Calculations on TaNbO5 (Pmn21) with MACE-MPA-0 (machine-learned potential) yield a cell volume per atom of 14 Å³/atom.
Experimentally, SiO2 (amorphous) has an electron affinity of 0.9 eV (298 K). With PBEsol, we obtain for the (0001) surface of alpha-quartz SiO2 (P3221) (9.1 Å film) a CBM depth below vacuum of 4.7 eV.
With PBE, we obtain for a neutral In vacancy (site 1 of 4) in In4AlAs5 (Cm) (30-atom cell) (remark: doubtful: the moment doesn't fit the electron count, so bands are partly filled on this k-mesh) a cell spin magnetic moment of 0.557 μ_B and a largest single-site spin moment (m_max) of 0.081 μ_B.
With PBEsol, we obtain for a neutral platinum monovacancy (V_Pt) (site 5 of 7) in Pt7PdGeSi7 (Pm) (32 atoms per supercell, pure elements as reference) a defect formation enthalpy ΔH_f of 1.8 eV.
Calculations on a (0001) slab of hexagonal diamond silicon (H-capped slab of thickness 19.1 Å) with PBE yield a CBM depth below vacuum of 3.9 eV.
With LDA, we obtain for the (11-20) surface of MgHgS2 (R3m) (8.1 Å film) a nearest-neighbor distance averaged over all atoms of 2.404 Å, a film thickness measured between the outermost atomic centers of 6.687 Å and a smallest interatomic separation of 2.364 Å.
With LAK, we obtain for Lu substituting for Hf in 1T-HfSe2 (P-3m1) (1 in 9) (remark: doubtful: it includes the strain energy of another functional's geometry) a ΔE_sub of 0.1 eV.
Calculations on an antimony-on-germanium substitution (Sb_Ge) (site 1 of 5) in Si6CGe5 (P3m1) (1 out of 15) with PBEsol (remark: doubtful: it includes the strain energy of another functional's geometry) yield a ΔE_sub of 0.9 eV.
With r2SCAN, we obtain for Mg3Zn5O8 (Cm) an a of 10.32 Å, a unit-cell edge length b of 6.504 Å and a cell length c of 5.632 Å.
With PBE, we obtain for In5P4As (R3m) a single-crystal elastic constant C13 of 30.92 GPa, a single-crystal elastic constant C33 of 109.9 GPa, a single-crystal elastic constant C44 of 26.04 GPa, a Poisson's ratio (Voigt–Reuss–Hill average) of 0.278 and an estimated Vickers hardness (empirical correlation) of 4.468 GPa.
Calculations on a gold-on-copper substitution (Au_Cu) in lithium cuprate (Li2CuO2) (C2/m) (1 out of 5) with r2SCAN (remark: doubtful) yield a DOS within ~0.4 eV of E_F of 0.374 states/eV per atom.
Calculations on a titanium-on-zirconium substitution (Ti_Zr) in HZO (HfZrO4) (P-4m2) (1 out of 4) with PBE yield a ΔE_sub of 1.5 eV.
Calculations on a neutral C-on-Si antisite (next to 4 Ge) in Ge5Si2C (P3m1) (under -0.5% of biaxial strain in the (0001) plane (on the ordered crystal's own axes), 32-atom cell) with LDA yield a DOS within ~0.4 eV of E_F of 0.130 states/eV per atom.
With r2SCAN, we obtain for AlInGa6Sb6As2 (Imm2) a cell volume per atom of 28 Å³/atom.
Calculations on Nb2W3Mo2 (Fmm2) with r2SCAN yield a DOS within ~0.4 eV of E_F of 0.540 states/eV per atom.
Calculations on a (11-20) slab of Sc3AlN4 (R-3m) (6.3 Å thick) with PW91 yield a CBM depth below vacuum of 2.4 eV.
Calculations on neutral antisite arsenic on the phosphorus sublattice (As_P) (site 2 of 2) in In7P2As5 (R3m) (periodic cell with 42 atoms) with r2SCAN yield a mean outward relaxation of the nearest neighbours around the defect of 0.060 Å and a largest displacement of a host atom of 0.062 Å.
Calculations on a (100) slab of GeSiN2O (P21) (4.8 Å thick) with HSEsol yield a VBM depth below vacuum of 7.8 eV.
With SevenNet-0 (machine-learned potential), we obtain for YInAlN3 (Cm) a cell volume per atom of 15 Å³/atom.
Calculations on N substituting for C (5-fold site) in InAl3C3 (P-6m2) (16.7% N) with LDA yield an a of 3.348 Å, a cell length c of 9.302 Å, an average nearest-neighbor distance at the 5-coordinate dopant site of 2.023 Å and a change in cell volume per atom of -2.696 %.
With PBEsol, we obtain for a neutral lanthanum monovacancy (V_La) in LaCu2 (P6/mmm) (periodic cell with 36 atoms) a DOS within ~0.4 eV of E_F of 0.645 states/eV per atom.
Calculations on a nitrogen-on-oxygen substitution (N_O) in ceria (cerium dioxide) (25% N substitution) with r2SCAN yield a cell spin magnetic moment of 1 μ_B and a largest single-site spin moment (m_max) of 0.294 μ_B.
With PET-OMat-S (machine-learned potential), we obtain for a neutral In-on-Ga antisite in InGaAl2N4 (I-4) (40-atom cell, from the pure elements) a defect formation enthalpy ΔH_f of 1.2 eV.
Calculations on a magnesium-on-lanthanum substitution (Mg_La) in Ba2LaSbO6 (R-3) (1 out of 4) with PBE (remark: doubtful) yield a cell spin magnetic moment of 0.001 μ_B and a largest single-site spin moment (m_max) of 0.000 μ_B.